Calculated properties

compound & system & theory & remark & result \\
\hline
gaseous HNEt2 & name: diethylamine & binary-encounter-Bethe (BEB) theory on G0W0 levels//ωB97X-D3(BJ) & not checked against measurements & total electron impact ionisation cross-section at 10 eV 0.151 Å²; total electron impact ionisation cross-section at 12 eV 0.441 Å²; total electron impact ionisation cross-section at 15 eV 1.70 Å²; total electron impact ionisation cross-section at 20 eV 4.91 Å²; total electron impact ionisation cross-section at 30 eV 9.76 Å²; total electron impact ionisation cross-section at 50 eV 13.7 Å² \\
aqueous-phase oxidation of GeF$_3$-SnH$_3$ (a cluster representing GeSn) at the Ge-Sn bond by the HO$_2$⁻ ion & microsolvated by 3 additional H2O, c(etchant) = 1 mol/L, oxidation in multiple steps & B3LYP-D4/C-PCM & this method missed its lab check; another path, with a much lower barrier, may be taken instead; a lower path may exist & free energy rise between the two structures that determine the ωB97M-V barrier (25 °C) 56.2 kJ/mol \\
Y,V-codoped polar orthorhombic ZrO$_2$ (Pca2₁) with 3.12% Y and 3.12% V on the cation sites & no applied stress, Zr$_{30}$YVO$_{64}$ quasirandom supercell (one configuration), homogeneous reversal via polar-spacer layer interchange & r²SCAN+rVV10 & not checked against measurements & ferroelectric switching barrier 25.2 meV per formula unit; energy difference between the reversed and initial states at fixed dopant positions -0.8 meV per formula unit; P$_s$ along c (ΔP/2) 48.4 μC/cm2 \\
α-cristobalite SiO$_2$(101) surface with 4.9 single silanol groups/nm² & reaction O-WF5* + MeNH2 → O-WF4(NHMe)* + HF (co-reactant's ligand exchange; following O-H* + WF6 → O-WF5* + HF; the grafted W is bonded to one O of the surface), simulation box cross-sectional area: 1.63 nm2 & r²SCAN+rVV10 & - & zero-point correction to the barrier height measured from the adsorbed reactants -0.08 eV; change in zero-point energy from the separated reactants to the transition state 0.07 eV; zero-point energy correction to the adsorption energy before reaction 0.15 eV; zero-point vibrational energy (ZPVE) correction to the energy of reaction, from separated reactants to separated products -0.06 eV \\